DFT results

TaGeSb [P4/nmm] | r2SCAN | incompressibility: 137 GPa
K2 Li9 Nb12 O24 Rb1 [P-31m] | r2SCAN | incompressibility: 162 GPa
Al4 Hf4 La5 O24 Sr3 [R3], (3-1-21) surface plane | r2SCAN (remark: may be polar) | surface energy: 1.37 J m-2
kesterite Ag2ZnSiS4 | r²SCAN+rVV10 | E_f: -0.60 eV atom⁻¹
Ge6 Lu2 Pt1 [Cmce] | r2SCAN | total magnetic moment per atom: 0.00 μB per atom
B24 Ba3 Th1 [Im-3m] | r2SCAN | E_f: -0.51 eV atom⁻¹
Ir1 Ni2 Ta1 [Cmcm] | r2SCAN | theoretical VBM–CBM gap: 0.00 eV
SrPtSb-type BaPtAs | r2SCAN | atomic volume: 26.1 Å³ per atom
MnP-type PdGe [Pnma] | r2SCAN | total magnetic moment per atom: 0.00 μB per atom
Ag23 Al7 Eu1 F48 Mg1 [P1] | r2SCAN | atomic volume: 13.0 Å³ per atom
Tb2FeSe4 [Pnma], neutral Tb vacancy | r2SCAN (remark: 4f moments left out) | total magnetic moment change ΔM upon vacancy formation: 2.98 Bohr magnetons
Ca3Ir2 [R-3], (3-1-24) surface | r2SCAN | surface energy: 0.79 J m-2
Ba3 Be1 O5 [P2_1/m] | r2SCAN | density: 5.00 g/cc | energy above the convex hull of competing phases: 59 meV per atom | cohesive energy (E_coh): 5.23 eV atom⁻¹
Ac1 Li1 Mg1 N2 [P2/m] | DD-r²SCANH with spin-orbit coupling | energy by which the lowest direct gap exceeds the band gap with the DD-r2SCANH functional: 0.07 eV
Al7 F1 Mn1 Nb8 O31 [Pm], (001) surface plane | r2SCAN (remark: may be polar) | surface energy: 0.92 J m-2
Ca2 Co1 Mn1 O10 Si2 [P-1] | r2SCAN | density: 3.93 g/cc | energy above the convex hull of competing phases: 38 meV per atom | cohesive energy (E_coh): 5.72 eV atom⁻¹